Simulation summary

Within r2SCAN+rVV10, melt-quenched amorphous SiB0.314C1.314N0.229 (density 2.866 g/cm³) (remark: a learned potential made the glass) is found to have a Young's modulus of 307 GPa, a mean bond length of 1.818 Å, a formation energy of 0.0635 eV/atom and a pressure of -1.7 GPa.

amorphous iron-molybdenum-silicon-boron (75 at.% Fe, 6 at.% Mo, 7 at.% Si and 12 at.% B) was studied in r2SCAN (remark: a learned potential made the glass), where its density equals 7.424 g/cm³, its mean coordination equals 12.3, its mean bond length equals 2.530 Å and its formation energy equals 0.0452 eV/atom.